DFT results

DFT-r2SCAN run on LaNi3Ge2 (lanthanum nickel germanide) (P63/mmc, No. 194), (10-14) facet, treated as non-magnetic finished: work function = 3.83 eV
DFT-r2SCAN run on LaLuO3 (Pnma), (001) surface finished: surface energy = 1.30 J/m²
r2SCAN+DMFT at 600 K with J = 1.1 eV and a fixed double counting run on ZrMnFe (Amm2), j: 1.1, double counting: fixed, bands: r2scan, kelvin: 600, wavelength: 5000 finished: paramagnet's gap in DMFT's optics = 0.0 eV, reflectance at 5000 nm by DMFT = 82 %, absorption coefficient at 5000 nm by DMFT = 25.3 per μm, weight of the conductivity under 0.5 eV by DMFT, as a share of the bands' = 84 %, solar absorptance of a metal's flat surface by DMFT = 35 %, daylight transmittance of a metal's 10 nm film by DMFT = 17 %
Meep, on r2SCAN+rVV10 run on Sb8 Te3 (R-3m, No. 166) finished: wire-grid extinction ratio at 193 nm = 9.0 dB, wire-grid transmittance at 193 nm = 22 %
DFT-r2SCAN run on intermetallic LaMg4Cu (P-62m, No. 189) finished: formation energy = -0.13 eV per atom
isotropic Eliashberg theory in r2SCAN run on intermetallic ScMgNb (P4/nmm, No. 129), spin-orbit: if heavy finished: superconducting temperature by isotropic Eliashberg theory = 1.0 K
r2SCAN+U run on Cu6TiO8 (copper titanium oxide) (I422, No. 97) finished: density = 4.96 g/cm³, energy above competing phases = 106 meV/atom
DFT-r2SCAN run on MgPt7Ge2 (magnesium platinum germanide) (I4/mmm, No. 139) finished: density = 15.90 g/cm³, energy above competing phases = -4 meV/atom, cohesive energy = 5.44 eV/atom, states at Fermi level = 0.49 per eV per atom